We ran PBEsol on Ni substituting for Ca in CaAl2O4 (space group P21/m) (1 in 4) and found that its total spin moment per cell is 2 μB and its maximum local spin moment is 1.500 μB. When a neutral aluminum monovacancy (VAl) in NbAlO4 (space group F-43m, no. 216) (supercell of 24 atoms) is calculated with PBEsol, the total spin moment per cell is 3 μB and the maximum local spin moment is 0.499 μB.